Computed values

Ag6Au2Fe (space group C2/m) by MACE-MPA-0 (machine-learned potential) => enthalpy of formation 0.09 eV atom⁻¹